DFT results

| crystal | space group | system | theory | remark | result |
|---|---|---|---|---|---|
| SnSi4C3Ge2 | P3m1 | neutral V_{Ge} (3-fold site), 30-atom cell | GFN1-xTB (tight binding) | - | average DOS within approximately ±0.4 eV of the Fermi level 0.165 states/eV per atom |
| LiAlNi4Se8 | I-4m2 | neutral V_{Ni}, 28-atom cell | AM05 | - | average DOS within approximately ±0.4 eV of the Fermi level 0.613 states/eV per atom |
| TaHfSe4 | P-6m2 | Br_{Se} (next to 3 Hf), 1 in 16 | PBE | - | average DOS within approximately ±0.4 eV of the Fermi level 0.551 states/eV per atom |
| palladium | - | - | LDA (VWN) | doubtful | average DOS within approximately ±0.4 eV of the Fermi level 1.612 states/eV per atom |
| Li3Mg3Hg2 | P-6m2 | Cu_{Hg} (site 2 of 2), 1 in 6 | RPBE+D3 | doubtful | average DOS within approximately ±0.4 eV of the Fermi level 0.341 states/eV per atom |
| hexagonal niobium diboride | - | - | r2SCAN | - | average DOS within approximately ±0.4 eV of the Fermi level 0.316 states/eV per atom |
| Si7C | P-43m | - | PBEsol | - | average DOS within approximately ±0.4 eV of the Fermi level 0.113 states/eV per atom; highest phonon frequency at q = 0 for the cell used in the calculation 591.4 cm^-1; alloy formation energy referenced to the Fd-3m phases of carbon and silicon 167.7 meV per atom |
| Ag4CuAl5 | P-6m2 | Cd_{Ag} (site 1 of 2), 8.33% Cd | PBEsol | - | average DOS within approximately ±0.4 eV of the Fermi level 0.283 states/eV per atom |
| ZrTiN2 | R-3m | Sn_{Ti}, 1 in 7 | PBE | - | average DOS within approximately ±0.4 eV of the Fermi level 0.374 states/eV per atom |
| Ni6In2BiSb | P2 | - | LDA | - | average DOS within approximately ±0.4 eV of the Fermi level 0.602 states/eV per atom |
| CoNi2Si6 | P-3m1 | neutral Si_{Ni}, 36-atom cell | LDA | - | average DOS within approximately ±0.4 eV of the Fermi level 0.279 states/eV per atom |
| Si3C | R3m | - | SCAN | - | average DOS within approximately ±0.4 eV of the Fermi level 0.162 states/eV per atom |
| Ge2Si3C3Sn2 | P3m1 | neutral C_{Si} (site 3 of 3), 30-atom cell | PBE | - | average DOS within approximately ±0.4 eV of the Fermi level 0.095 states/eV per atom |
| MoVS4 | P-6m2 | neutral V vacancy, 24-atom cell | PBE+D3(BJ) | - | average DOS within approximately ±0.4 eV of the Fermi level 0.297 states/eV per atom |
| GeSi2C2Sn | P3m1 | neutral V_{Sn}, 24-atom cell | PW91 | - | average DOS within approximately ±0.4 eV of the Fermi level 0.228 states/eV per atom |
| CrB-type NbB | Cmcm | Se substituting for B, 1 in 14 | PBE | - | average DOS within approximately ±0.4 eV of the Fermi level 0.314 states/eV per atom |